We ran HSE06 on r2SCAN geometries on an In atom (bonded to 6 O at 2.05 to 2.22 Å) in amorphous In-Ga-Zn oxide (In:Ga:Zn = 2:1:3) (defect-free, quenched sample 7) (remark: such values missed their lab check, which had only other elements; a learned potential made the glass) and found that its nuclear quadrupole interaction constant C_Q(¹¹⁵In) is -166 MHz.
We ran LC-ωPBE-D3(BJ)/SMD//B3LYP-D4 on the aqueous-phase reaction between Br<sub>2</sub> and Zn(OH)(SH)(H<sub>2</sub>O)<sub>2</sub> forming SHBr and ZnBr(OH)(H<sub>2</sub>O)<sub>2</sub> (un-ionized molecules at 1 M in pure water, without explicit solvation) (remark: checked against only a few measurements) and found that its free-energy change ΔG from reactants to products at 25 °C is -99.6 kJ/mol.